Computed values

crystal	space group	case	theory	remark	result	lab value
Nb2O5	Cmmm	-2.4% uniaxial strain along [100]	SevenNet-l3i5 (machine-learned potential)	-	energy relative to the unstrained cell 4.686 meV/atom; uniaxial stress, positive in tension -4.226 GPa	-
Pt2 Se6 Sn1	-	sheet	HSE	-	calculated band gap 1.77 eV	-
Ba3 O9 Pb1 Ti2	Cmmm, No. 65	-	GGA-PBEsol	-	mean electron mass 0.49 m_e	-
Co1 Pt3 Si4	Pm, No. 6	-	GGA-PBEsol	-	energy of formation -0.73 eV/atom	-
O6 Pb2 Ti1 Zr1	I4mm, No. 107	-	HSE	-	calculated band gap 3.43 eV	-
Ge1 Sb4 Sn1 Te8	-	sheet, uniaxial ε = +2% along the shortest lattice translation	GGA-PBE	-	transverse strain in the plane -0.460 %	-
Cd1 O3 Sn1	R$\bar{3}$, No. 148	constrained to the ZnSnO$_3$ lattice	GGA-PBEsol	-	mean distance to the nearest neighbour 2.019 Å; mean distance from the Cd site to its 6 nearest neighbours 2.232 Å	-
wurtzite AlSb	-	(11$\bar{2}$0) biaxial strain, ε = +1%	SevenNet-l3i5 (machine-learned potential)	-	energy relative to the unstrained cell 1.413 meV/atom; mean in-plane stress, positive in tension 0.739 GPa	-
Cu1 Sb1 Te2	R3m, No. 160	at 2 GPa	LDA	-	volume 29.2 Å³/atom	-
fcc Ti	-	-	GGA-PBEsol	-	bulk modulus 117 GPa	Ti (P63/mmc): bulk modulus 110 GPa (commercial purity)
ordered InP$_{0.625}$As$_{0.375}$	Pm, No. 6	-	r²SCAN	-	hole mass (harmonic mean over directions) 0.109 m_e	-
ordered Sn$_{0.75}$Si$_{0.25}$O$_2$	R$\bar{3}$, No. 148	-	rigid-ion Morse (force field)	-	bulk modulus 248 GPa	-
Ca1 O2 Pd1	P4/mmm, No. 123	-	SevenNet-l3i5 (machine-learned potential)	-	energy of formation -1.58 eV/atom	-
ordered AlAs$_{0.75}$Sb$_{0.25}$	Cm, No. 8	-	GFN1-xTB (tight binding)	-	lowest optical phonon at the zone centre (negative if imaginary) -28.69 cm⁻¹	-
WTaS4	P-6m2	-	optB88-vdW	doubtful: it includes the strain energy of another functional's geometry	energy of formation -1.15 eV/atom	-
O4 Ti1 V1	Pc, No. 7	(010) biaxial strain, ε = +3%	GGA-PBEsol	-	lattice constant a 5.577 Å; lattice constant b 4.411 Å; lattice constant c 5.561 Å; density 4.367 g/cm³; mean distance to the nearest neighbour 1.844 Å; shortest distance from Ti to its first shell of neighbours 1.832 Å	-